First-principles data

crystal & symmetry & method & remark & result \\
\hline
Be4Al2O7 & R3m & r²SCAN & - & density ρ 3.28 g/cm3; energy above the convex hull of competing phases 142 meV per atom; E_coh per atom 6.22 eV/atom \\
PrNdTe2 & P-3m1 & r²SCAN+rVV10, for the best-conducting or the mean polarisation & above a zero of ε1 at 1.98 eV that is too damped to count & lowest plasmon energy for the most conductive or the average polarisation 14.89 eV \\